TcNi2 [Immm] was studied in DFT (r2SCAN), where its V/N equals 11.6 Å^3/atom.